DFT results

InCu (P4/nmm), on the lattice of TiCu | r²SCAN | density of electronic states g(E) within roughly 0.2 eV on either side of the Fermi level 0.273 states/eV per atom | ⟨v<sub>F</sub>⟩ 10.21 10⁵ m/s